Computed values

GaP2Ta5 (I4/mcm) | DFT-r2SCAN | permittivity at 633 nm (ε1): 0.98 | permittivity at 633 nm (ε2): 23
antiperovskite AlCEr3 | DFT-r2SCAN | elastic constant (C11): 202 GPa | elastic constant (C12): 33.9 GPa | elastic constant (C44): 69.8 GPa
Cs3F6Ho (C2/m) | r2SCAN shifted to the HSE06 gap | refractive index at long wavelengths: 1.48 | electronic permittivity: 2.18 | refractive index at 589 nm: 1.48 | birefringence at long wavelengths: 0.001 | birefringence at 589 nm: 0.001 | Abbe number: 84
BeLuPt2 (Cmcm) | DFT-r2SCAN | plasma frequency: 4.12 eV | rms Fermi velocity: 6.09 ×10⁵ m/s | resistivity times mean free path: 18.9 ×10⁻¹⁶ Ω m² | lowest plasma frequency: 3.73 eV | highest plasma frequency: 4.62 eV | resistivity times mean free path along best axis: 14.7 ×10⁻¹⁶ Ω m²
C3H9AlCl2OSi (P21/c) | r2SCAN+rVV10 shifted to the HSE06 gap | refractive index at long wavelengths: 1.55 | electronic permittivity: 2.41 | refractive index at 589 nm: 1.57 | birefringence at long wavelengths: 0.019 | birefringence at 589 nm: 0.020 | Abbe number: 58
Ba3OP2 (Pbam) | DFT-HSE06 | theoretical band gap: 1.05 eV
Hf5Sc (P-62m) | DFT-r2SCAN | mean Bader charge (Sc): 1.25 e | mean Bader charge (Hf): -0.24 e
C12H16N2NiO8 (P-1) | r2SCAN+rVV10 | nearest neighbours (H–O): 0.98 Å | nearest neighbours (H–C): 1.08 Å | nearest neighbours (C–O): 1.26 Å | nearest neighbours (N–C): 1.34 Å | nearest neighbours (C–C): 1.38 Å | nearest neighbours (N–Ni): 2.06 Å
Ag7IrF12 (P-1) | DFT-r2SCAN | elastic constant (C44): 8.7 GPa | elastic constant (C55): 8.7 GPa | elastic constant (C66): 11.6 GPa | elastic constant (C14): -1.9 GPa | elastic constant (C15): 5.5 GPa | elastic constant (C16): -4.2 GPa
AmLiO3Rb (Cmcm) | DFT-HSE06 | theoretical least direct gap: 1.91 eV
GdK3P2 (Ibam) | r2SCAN+rVV10 | volume: 34.4 Å³ per atom
B3LaO10Sr4 (Cm) | DFT-r2SCAN | mean Bader charge (Sr): 1.64 e | mean Bader charge (La): 2.18 e | mean Bader charge (B): 2.39 e | mean Bader charge (O): -1.59 e
Na3Ce2Cl8 (C2/m) | r2SCAN+U | formation energy: -2.32 eV per atom
AlGe (P-1) | DFT-r2SCAN | elastic constant (C11): 161 GPa | elastic constant (C12): 48.8 GPa | elastic constant (C13): 14.3 GPa | elastic constant (C22): 152 GPa | elastic constant (C23): 21.6 GPa | elastic constant (C33): 112 GPa
Ni(SeO3)2 (P21/c) | r2SCAN+U | electrons per atom (filled shells, Ni 3d): 8.0 | band centre from the valence band top (filled shells, Ni 3d): -3.78 eV | electrons per atom (filled shells, Se 4p): 2.0 | band centre from the valence band top (filled shells, Se 4p): -4.61 eV | electrons per atom (filled shells, O 2p): 4.8 | band centre from the valence band top (filled shells, O 2p): -2.79 eV
Fe2Pd9Te (P4/mmm) | DFT-r2SCAN | formation energy: -0.16 eV per atom